Q: What does DFT (r2SCAN) give for Lu4Ti3O12 in P1?
A: The volume is 11.8 Å³/atom.

Task: estimate the DFT (r2SCAN) result for Li5Sn2 in R-3m.
Answer: net moment 0.00 μB/atom

Q: What does r²SCAN+rVV10 give for BeGaAsTe in Pmn21 (remark: without LO-TO splitting)?
A: The top optical phonon is 505 cm-1.

Q: What does DFT (r2SCAN) give for Er10Pb4C3 in I4/mmm?
A: The ratio of the second-greatest to the greatest of the three principal plasma energies is 1, the share of sunlight that a flat surface absorbs is 54 %, the transmittance of daylight through a film 200 nm thick is 0.00 %, the plasmonic quality −ε1/ε2 at 555 nm is 0.00, the reflectance at 555 nm is 47 % and the contrast of the reflectance between polarisations at 555 nm is 2 points.

Q: What does r²SCAN+rVV10 give for ordered Cs0.5Na0.5SnSb in Pm?
A: The net moment is 0.00 μB/atom.

Q: What does DFT (r2SCAN) give for RuSb2O6 in P42/mnm?
A: The density is 6.98 g/cm³, the energy above competing phases is 92 meV/atom, the cohesive energy is 4.47 eV/atom and the states at Fermi level is 0.32 per eV per atom.

Task: estimate the DFT (r2SCAN) result for B4CN2 in Imma.
Answer: density 3.10 g/cm³, energy above competing phases 276 meV/atom, cohesive energy 6.55 eV/atom and states at Fermi level 0.07 per eV per atom

Q: What does r²SCAN+rVV10 give for tungsten(IV) oxide in R3m (temperature: 300)?
A: The lattice thermal conductivity along c at 300 K by the Boltzmann equation in r2SCAN is 4.27 W/(m K).

Q: What does HSE06+D3 give for AuS3O9F3 in P2_1/c?
A: The theoretical band gap is 3.37 eV.

Task: estimate the HSE06+D3 result for GaTeBr in Cmc2_1.
Answer: theoretical least direct gap 3.07 eV and density 5.17 g/cm³
In the lab, GaTeBr (phase not stated) shows a density of 4.83 g/cm³.

Task: estimate the hybrid DFT (HSE06) result for Ga2Al2GeO8 in C2/m (temperature: 300).
Answer: lattice thermal conductivity in its best direction at 300 K by the Boltzmann equation in HSE06 34.31 W/(m K), mean lattice thermal conductivity with one isotope of each element at 300 K by the Boltzmann equation in HSE06 22.29 W/(m K), share of the heat-carrying phonons' scattering that is by four-phonon collisions at 300 K by the Boltzmann equation in HSE06 2.8 %, free path beyond which half of the heat is carried at 300 K by the Boltzmann equation in HSE06 74.7 nm, lattice thermal conductivity along a at 300 K by the Boltzmann equation in HSE06 13.25 W/(m K) and lattice thermal conductivity along b at 300 K by the Boltzmann equation in HSE06 34.31 W/(m K)

Q: What does DFT (r2SCAN) give for the (131) surface of LaNiSn2 in Cmcm (no spin)?
A: The work function is 3.84 eV.

Task: estimate the DFT (r2SCAN) result for Pd3S in Cmcm.
Answer: shear modulus 42 GPa and Young's modulus 114 GPa

Q: What does DFT (r2SCAN) give for Zn2GaTaN4 in I-4?
A: The theoretical band gap is 2.80 eV.

Q: What does r²SCAN, harmonic give for CrTiN2 in R-3m?
A: The lowest optical phonon at Γ (negative if imaginary) by r2SCAN is 200 cm⁻¹, the highest phonon at Γ without the LO shift by r2SCAN is 646 cm⁻¹, the lowest phonon among the waves that double the cell (negative if imaginary) by r2SCAN is 161 cm⁻¹, the most imaginary phonon (negative, or 0 if there is none) by r2SCAN is 0 cm⁻¹, the top of the phonon spectrum by r2SCAN is 646 cm⁻¹ and the mean phonon frequency by r2SCAN is 395 cm⁻¹.

Task: estimate the DFT (r2SCAN) result for HfZrO4 in P2/c.
Answer: electronic permittivity by r2SCAN 4.54

Task: estimate the Boltzmann equation in r²SCAN result for CuAl4As3Te2 in I-4m2 (temperature: 300).
Answer: mean lattice thermal conductivity in r2SCAN at 300 K 15.0 W/(m K), lattice thermal conductivity in its worst direction at 300 K by the Boltzmann equation in r2SCAN 7.20 W/(m K), ratio of the best direction's lattice thermal conductivity to the worst's at 300 K by the Boltzmann equation in r2SCAN 2.63, mean width of the phonons, as a share of their frequency, at 300 K by the Boltzmann equation in r2SCAN 0.52 % and share of the lattice thermal conductivity that is tunnelling between modes at 300 K by the Boltzmann equation in r2SCAN 0.53 %

Task: estimate the r²SCAN+rVV10 result for KSbS2 in C2/c.
Answer: energy of formation -0.87 eV/atom

Task: estimate the DFT (r2SCAN) result for Ba2LaAu2Zn in P4/mmm.
Answer: bulk modulus 38 GPa

Task: estimate the r²SCAN+U result for MoO2 in I4/m (remark: the magnetic order is undecided).
Answer: net moment 0.00 μB/atom

Q: What does r²SCAN+rVV10 give for ZnAl2 in P4/nmm?
A: The ratio of the second-greatest to the greatest of the three principal plasma energies is 1, the share of sunlight that a flat surface absorbs is 12 %, the transmittance of daylight through a film 10 nm thick is 7 %, the plasmonic quality −ε1/ε2 at 633 nm is 0.80, the reflectance at 633 nm is 79 % and the contrast of the reflectance between polarisations at 633 nm is 4 points.

Q: What does DFT (r2SCAN) give for Pt2InSbSe2 in P2_1?
A: The bulk modulus is 112 GPa.

Q: What does r²SCAN+rVV10 give for CsY7Bi2Te6 in R-3m?
A: The net moment is 0.00 μB/atom.

Task: estimate the hybrid DFT (HSE06) result for Zn2InPN4 in Pmn21.
Answer: theoretical least direct gap 2.83 eV